Simulation summary

1. InAgSTe in I2_12_12_1, Pb_In center, sublattice concentration 1/8: HLE17 calculated widest DOS gap near the Fermi level EF 0.492 eV, calculated energy gap between occupied and unoccupied states 0.000 eV